Calculated properties

Compound; Space group; System; Theory; Surface energy σ [J/m^2]
NbCuAu7In; Cm; (112) surface; r2SCAN; 1.0
Ti2Ni4Pd5Al; P4/mmm; (100) surface, no spin; LDA; 2.5